compound & symmetry & system & functional & remark & result \\
\hline
PdAg3 & Pmmn & (100) surface, 7.0 Å film & DFT (PBEsol) & doubtful & work function 4.70 eV \\
silicon monotelluride & Cmc2$_1$ & nanosheet, 2-layer & rVV10 & - & ionization potential 4.56 eV \\